First-principles data

1. NiMnSb(111) on an aluminum(111) substrate: r2SCAN+rVV10 work per unit area to separate the interface into two free surfaces 2.38 J m⁻², minimum distance across the interface d_min 2.53 Å, Φ(NiMnSb) − Φ(Al) -0.689 eV
2. calcium magnesium nitride (0001) on a CuBSe2(110) substrate, coincidence cell 2: r2SCAN+rVV10 work per unit area to separate the interface into two free surfaces 0.504 J m⁻², minimum distance across the interface d_min 1.87 Å, interface dipole potential step ΔV -0.896 eV
3. hexagonal cadmium sulfide (11-20) on a silver metasilicate (001) substrate: r2SCAN+rVV10 work per unit area to separate the interface into two free surfaces 1.18 J m⁻², minimum distance across the interface d_min 2.18 Å, interface dipole potential step ΔV 0.514 eV
4. TbZn(110) on a radium(100) substrate, coincidence cell 2: r2SCAN+rVV10 work per unit area to separate the interface into two free surfaces 1.08 J m⁻², minimum distance across the interface d_min 3.20 Å, Φ(TbZn) − Φ(Ra) 1.41 eV